DD-r2SCANH run on RbLiCaSe2 (space group I-4m2) finished: theoretical smallest valence-to-conduction band gap at the same k-point = 4.772 eV
HSE run on Al4NP3 (space group Amm2), +1.5% biaxial strain in the (001) plane, other dimensions held finished: theoretical smallest valence-to-conduction band gap at the same k-point = 0.355 eV